DFT results

Formula & Symmetry & System & expt. & Functional & Remark & Result \\
\hline
Ni3Sn & Pmmn & - & - & PBEsol & - & unit-cell edge length a 4.211 Å; lattice parameter b 5.262 Å; lattice constant c 4.485 Å; density 9.853 g/cm³; mean NN distance 2.523 Å; shortest interatomic distance 2.502 Å \\
W2MoCrN4 & Cm & carbon substitutional on nitrogen (CN) (next to 3 Cr and 3 W), 1 in every 12 substituted & - & r2SCAN & doubtful & total magnetic moment per cell 6.628 μB \\
CoAuGeSi & Pmn2_1 & - & - & PBEsol & - & formation energy from the elements -0.11 eV atom⁻¹ \\
Zr2N2ClBr & - & tantalum substitutional on zirconium (TaZr) (site 1 of 2) in a sheet, 1 in every 8 substituted & - & PW91 & doubtful & WF 4.69 eV \\
Sc2CS & R3m & - & - & PBE & - & calculated largest spacing between adjacent energy levels near the Fermi level 0.777 eV; calculated energy gap between occupied and unoccupied states 0.777 eV \\
Zr2CN(10-10) surface & P-3m1 & slab thickness = 5.6 Å & - & PBE & - & WF 3.08 eV \\
InAlO3 & P6_3/mmc & neutral missing oxygen atom (VO) (4-fold site), 30 atoms per supercell & - & PBE & - & greatest distance moved by any host atom 0.197 Å \\
NbNi2In & P4/mmm & - & - & PET-OMat-S (machine-learned potential) & - & cell volume per atom 15.5 Å³/atom \\
NbNO & I41md & (110) surface, 7.0 Å film & - & PBEsol & doubtful: it includes the strain energy of another functional's geometry & surface energy σ 1.50 J/m2 \\
CsRbSe & P4/nmm & - & - & PET-OMAD-S+D3(BJ) (machine-learned potential) & - & formation energy from the elements -1.12 eV atom⁻¹ \\
GeSi4C & P3m1 & - & - & PBE & - & cell volume per atom 17.7 Å³/atom \\
Sn2Si2Ge3C & Cm & - & - & PET-MAD-S 1.6 (machine-learned potential) & - & formation energy from the elements 0.41 eV atom⁻¹ \\
MgPbO3 & R3c & (11-20) surface, 8.1 Å film & - & HSE06 & - & calculated direct band gap 2.163 eV \\
GeTiO4 & P-421m & - & - & r2SCAN & - & calculated largest spacing between adjacent energy levels near the Fermi level 1.966 eV; calculated energy gap between occupied and unoccupied states 1.966 eV \\
BaCaGa4P4 & P-3m1 & (11-20) surface, 5.9 Å film & - & optB88-vdW & - & calculated band gap E_g 0.00 eV \\
Ge2SbGaTe5 & P3m1 & zinc substitutional on gallium (ZnGa), 1 in every 4 substituted & - & rev-vdW-DF2 & - & N(E) within ~0.4 eV of E_F 0.341 states/eV per atom \\
Cd2ZnSTe2(010) surface & Cm & slab thickness = 4.4 Å & - & PBE & - & electron affinity χ 3.46 eV \\
PtNiZn2 & Pmmm & (110) surface, 4.3 Å film & - & r2SCAN & - & WF 4.71 eV \\
hexagonal TaSi2(0001) surface & - & slab thickness = 6.6 Å & TaSi2 (P6222): work function 4.71 eV (298 K) & PBEsol & - & WF 4.29 eV \\
alpha-Al2O3 & - & nitrogen substitutional on oxygen (NO), 1 in every 24 substituted & - & PBE+D3(BJ) & doubtful: it includes the strain energy of another functional's geometry & substitution energy 5.27 eV \\
V3CN2(10-10) surface & P-3m1 & slab thickness = 7.6 Å & - & LDA & - & N(E) within ~0.2 eV of E_F 0.673 states/eV per atom \\
CdZn3O4 & P3m1 & N substituting for O (site 2 of 4), 1 in 16 & - & PBEsol & - & substitution energy 4.36 eV \\
PbGe & F-43m & (110) surface, 4.6 Å film & - & PBE & - & calculated band gap E_g 0.33 eV \\
MgCdSSe & R3m & arsenic substitutional on sulfur (AsS), 1 in every 7 substituted & - & PBEsol & - & substitution energy 2.61 eV \\